{"formula": "O impurity at the bcc Mo Σ7 (321)[-111] symmetric tilt GB", "case": "one solute atom per 0.93 nm²", "xc": "RPBE", "remark": "the same calculation in r2SCAN missed its lab check", "lowest segregation energy, referenced to an interstitial site in bulk Mo (negative values favour segregation) [eV]": -2.23}
{"formula": "O segregated to the coincidence interface between Mo(001) and TiN(001)", "case": "one solute atom per 0.79 nm², matched at 8:9 surface cells, rotated by 45°, TiN strained by -0.7% and -0.7%", "xc": "RPBE", "remark": "not checked against measurements; an idealized interface, with no sites tried inside the TiN", "lowest segregation energy, referenced to an interstitial site in bulk Mo (negative values favour segregation) [eV]": -2.47}
{"formula": "N at the coincidence interface of Mo(110) with N-terminated wurtzite AlN(000-1)", "case": "one solute atom per 0.84 nm², matched at 6:5 surface cells, rotated by 19.5°, AlN strained by 1.4% and -0.6%", "xc": "GGA-PBEsol", "remark": "not checked against measurements; an idealized interface, with no sites tried inside the AlN", "lowest segregation energy, referenced to an interstitial site in bulk Mo (negative values favour segregation) [eV]": -1.42}